Computed values

## C$_{10}$H$_{10}$O$_{2}$S$_{2}$ (P2$_{1}$)
r2SCAN+rVV10 results
average Bader charge of C: -0.09 e
average Bader charge of H: 0.08 e
average Bader charge of O: -1.39 e
average Bader charge of S: 1.44 e

## GdTa$_{7}$O$_{19}$ (P$\bar{6}$c2)
r²SCAN results
5d-projected electron count per Gd site in the occupied bands: 1.0
occupied Gd 5d band centre relative to the VBM: -2.77 eV
4f-projected electron count per Gd site in the occupied bands: 7.1
occupied Gd 4f band centre relative to the VBM: -2.79 eV
5d-projected electron count per Ta site in the occupied bands: 2.3
occupied Ta 5d band centre relative to the VBM: -3.77 eV

## C$_{13}$H$_{20}$BrNO$_{2}$ (P$\bar{1}$)
r2SCAN+rVV10 results
energy separation between the two highest valence bands: 0.07 eV

## RhPt$_{4}$Cu$_{5}$ (P$\bar{1}$)
r²SCAN results
atomic volume: 13 Å^3/atom

## KAu$_{3}$TiSe$_{4}$ (P$\bar{4}$3m)
r2SCAN+rVV10 shifted to the HSE06 gap results
α at 589 nm (direct transitions only): 6.1 per μm
ideal solar cell efficiency for a 0.5 μm thick absorber with direct absorption only: 12.4 %

## BaScIn (P4/nmm)
r²SCAN results
C$_{abs}$/V of a small sphere in water (400–700 nm): 21 μm²/μm³
C$_{abs}$/V of a small sphere in water (700–1350 nm): 5.8 μm²/μm³

## ScTi$_{3}$ (Pmm2)
r²SCAN results
average Bader charge of Sc: 1.06 e
average Bader charge of Ti: -0.35 e

## Na2SnS3·7H2O (P-1)
r2SCAN+rVV10 results
1s-projected electron count per H site in the occupied bands: 0.4
occupied H 1s band centre relative to the VBM: -7.23 eV
3p-projected electron count per S site in the occupied bands: 4.8
occupied S 3p band centre relative to the VBM: -1.13 eV

## Fr2PdF5 (P4/mmm)
r²SCAN results
shortest Pd–F distance: 1.96 Å
shortest Fr–F distance: 3.20 Å

## CaY$_{4}$Pt$_{5}$ (P4/mmm)
r²SCAN results
R(450 nm): 38 %
R(550 nm): 54 %
R(633 nm): 58 %
R(650 nm): 58 %

## Tl3Bi3US8 (R-3m)
r2SCAN+rVV10 results
average Bader charge of Tl: 0.63 e
average Bader charge of Bi: 1.36 e
average Bader charge of U: 2.10 e
average Bader charge of S: -1.01 e

## PtRhO$_{4}$ (P2/m)
r²SCAN results
stiffness matrix element C$_{11}$: 252 GPa
stiffness matrix element C$_{12}$: 138 GPa
stiffness matrix element C$_{13}$: 220 GPa
stiffness matrix element C$_{22}$: 498 GPa
stiffness matrix element C$_{23}$: 176 GPa
stiffness matrix element C$_{33}$: 322 GPa

## KNaAgBr$_{3}$ (P2$_{1}$/m)
r2SCAN+rVV10 results
conduction-band density-of-states effective mass: 0.51 mₑ
N$_{C}$ (300 K): 9.2e+18 cm⁻³
energy difference between the first and second conduction bands: 2.26 eV
m$_{h}$*: 3.1 mₑ
density-of-states mass m$_{d}$* for holes: 5.1 mₑ
effective density of states in the valence band at room temperature: 2.9e+20 cm⁻³

## LuCoSn (Pnma)
r²SCAN results
calculated E$_{g}$^SOC: 0.00 eV

## A15 Zr$_{3}$Hg
r²SCAN results
incompressibility: 110 GPa

## CaEuTi2N4 (Pmm2, #25)
r²SCAN results
magnetic moment on the europium atom: 6.55 Bohr magnetons

## Y$_{4}$CNS$_{2}$ (P$\bar{3}$m1)
r²SCAN results
CIE L*: 59
a*: -1
color parameter b*: -1
CIELAB chroma C*: 1

## AuInZrTe$_{3}$ (P2$_{1}$/m)
HSE results
calculated E$_{g}$: 0.2 eV

## Ag$_{2}$Au$_{9}$Zn$_{4}$ (P$\bar{3}$m1)
r²SCAN results
4d-projected electron count per Ag site in the occupied bands: 9.9
occupied Ag 4d band center relative to the Fermi level: -4.51 eV
5d-projected electron count per Au site in the occupied bands: 9.8
occupied Au 5d band center relative to the Fermi level: -4.66 eV
3d-projected electron count per Zn site in the occupied bands: 10
occupied Zn 3d band center relative to the Fermi level: -7.71 eV

## NaUCl$_{4}$ (C2/m)
HSE results
calculated E$_{g}$: 2.2 eV

## Zr$_{4}$AlC$_{3}$ (P6$_{3}$/mmc)
r²SCAN results
R(450 nm): 46 %
R(550 nm): 46 %
R(633 nm): 50 %
R(650 nm): 50 %

## MgRhOsO$_{6}$ (P4$_{2}$nm)
r2SCAN shifted to the HSE06 gap results
calculated absorption onset relative to the band gap: 0.01 eV
optical absorption edge at 10 μm⁻¹ (direct transitions only): 0.88 eV
α at 589 nm (direct transitions only): 61 per μm
ideal solar cell efficiency for a 0.5 μm thick absorber with direct absorption only: 25.5 %

## Ag$_{12}$GaSn$_{3}$ (P4/mmm)
r²SCAN results
rigidity modulus: 21.3 GPa
elastic modulus (E): 59.2 GPa
Poisson's ratio ν: 0.39
mass per unit volume: 9.72 g/cm^3
B: 90.2 GPa
Ranganathan–Ostoja-Starzewski anisotropy index: 1.1

## GeP$_{2}$S$_{6}$ (R3)
r2SCAN+rVV10 results
hole effective mass in the ab plane: 1.4 mₑ
hole mass parallel to the c-axis: 6.7 mₑ